First-principles data

Compound, Symmetry, Functional, Remark, Result
SnZnSe2, Pmmn, sX-LDA, doubtful, onset of strong absorption (10 per μm) 1.640 eV; extinction coefficient at 589 nm 1.238
CaAuP, P6_3/mmc, PBEsol, without LO-TO splitting, highest zone-center phonon frequency 255 cm-1